crystal; symmetry; system; theory; remark; result
reaction SiH₄* + Br* → SiH₃* + HBr* on Mo/Si-terminated tetragonal MoSi₂(110); -; -; rev-vdW-DF2; not checked against measurements; surface reaction energy ΔE, each adsorbate in its own cell 1.27 eV
a-InGaZnO (In:Ga:Zn = 4:2:3); -; "hydroxyl's H at interstitial H (charge -1; with two electrons trapped on metals)"; HSE06 on r²SCAN geometries; "such values missed their lab check, which had only other elements; a learned potential made the glass; most sites may ionize in a larger cell; some sites include a lasting rearrangement of the glass; most sites are probably less stable than at charge +1"; "site-averaged ²H NMR quadrupolar coupling magnitude C_Q (24 sites) 0.232 MHz; unsigned quadrupolar coupling C_Q of the ²H nucleus, lowest value among 24 sites 0.117 MHz; largest absolute ²H quadrupole coupling constant C_Q among 24 sites 0.292 MHz; 1σ spread in the magnitude of C_Q(²H) across 24 sites 0.050 MHz"
zinc-blende GaAs; F-43m; B on Ga's site next to a vacancy of Ga, charge -1, Cs symmetry, local vibrational mode: the highest of 3, mainly a stretch of As-B; r2SCAN; -; "proportion of the vibrational mode's kinetic energy localised on the boron of the defect 0.94; mode kinetic energy fraction on As at 2.14 Å from the defect's B 0.04; angular deviation from ⟨111⟩ of the motion of the boron atom in the defect 14 degrees"
a-InGaZnO (In:Ga:Zn = 2:1:1); -; "O atom (bonded to 1 In, 1 Ga and 2 Zn; 2.95 Å from the defect) at an O vacancy with one H 3.1 Å away (charge -1; as H on metal; the missing O was bonded to 1 Ga and 2 Zn; the metals nearest to the vacant site are Zn at 1.6 Å, Ga at 1.6 Å, Zn at 2.2 Å, Zn at 2.6 Å and In at 3.3 Å)"; LAK on r²SCAN geometries; "such values missed their lab check; a learned potential made the glass; the structure isn't a minimum in HSE06; it may ionize in a larger cell; metals trap two of the electrons, and in HSE06 such forms are almost never as stable as charge +1"; ¹⁷O quadrupole coupling C_Q (eQV_zz/h) 2.44 MHz
Ni₃Si; Pm3̄m; substitutional calcium on the silicon site, rich limits set by the pure elements or spontaneous vacancies, ignoring other compounds; optB86b-vdW on r²SCAN geometries; not checked against measurements; "Ca impurity formation energy in the Ni-rich limit, referenced to bulk Ca 1.05 eV; Ca impurity formation energy in the Si-rich limit, referenced to bulk Ca 2.86 eV"
reaction SiCH3* → CH3* + Si* on Ni/Si-terminated NiSi(010) (axes b < a < c); -; -; optB88-vdW//rev-vdW-DF2; the same calculation in rev-vdW-DF2 missed its lab check; ETS − EIS, with the adsorbed reactant as initial state 0.92 eV
hafnium on the zinc site near the interface of a-HfO₂ on a-InGaZn₄O₇; -; 2.1 Å into the amorphous InGaZn4O7 from interface 1, at a site bonded to 4 O; HISS; "one site in one model; shallow levels aren't counted"; charge state stable throughout the band gap of amorphous InGaZn₄O₇ 2 e
amorphous indium gallium oxide with an atomic In:Ga ratio of 2:1; -; "In atom (bonded to 4 O and 1 H; to 5 O without the defect; 1.95 Å from the defect) at an O vacancy holding two H (charge 0; as two H on metals; the missing O was bonded to 2 In and 2 Ga; nearest metals Ga at 2.0 Å, Ga at 2.0 Å, In at 2.6 Å, In at 2.6 Å and Ga at 3.5 Å)"; r2SCAN; "such values missed their lab check, which had only other elements; a learned potential made the glass"; "nuclear quadrupole interaction constant C_Q(¹¹⁵In) -267 MHz; asymmetry parameter of the nuclear quadrupole interaction 0.76"
diamond (C); -; substitutional gold, net spin 2 μB at charge -1 and 1 μB at charge -2; HSE06; such values missed their lab check; "photoluminescence linewidth at 0 K for recombination of a conduction-band electron with the defect in charge state -1 0.14 eV; 0 K emission peak width (FWHM) for capture of a VBM hole by the -2 charge state 0.16 eV"
ZnGaInO₄; P2/m; complex formed by substitutional tungsten on the indium site and a vacant gallium site, with its cations ordered, on the In site with 6 O neighbours at a mean 2.19 Å, net spin 0 μB at charge 0 and 1 μB at charge -1, in a metastable form at charge 0; r2SCAN; "the same atoms are lower as another defect; one charge would lose its carrier to a band; this method missed its lab check"; "acceptor ionization energy (0/-1) 2.08 eV; E_CBM - E(0/-1) -0.28 eV"
monoclinic (P21/c) ZrO2 with N on 3.12% of the anion sites and F on 3.12% of the anion sites; -; stress-free, Zr32O60N2F2 cell; HSE06 on r²SCAN+rVV10 geometries; not checked against measurements; calculated band gap (counting any defect levels) 4.9 eV
a-InGaZnO (In:Ga:Zn = 1:3:2); -; "O atom (bonded to 1 In, 1 Ga and 1 Zn; 3.42 Å from the defect) at an O vacancy holding one H (charge -1; as H on metal; the missing O was bonded to 2 Ga and 1 Zn; nearest metals Ga at 1.5 Å, Ga at 1.7 Å, Zn at 2.3 Å, Ga at 3.2 Å and Ga at 3.3 Å)"; HSE06 on r²SCAN geometries; "such values missed their lab check; a learned potential made the glass; metals trap two of the electrons, and in HSE06 such forms are almost never as stable as charge +1; the sign means little, as η is near 1"; ¹⁷O quadrupole coupling C_Q (eQV_zz/h) 5.03 MHz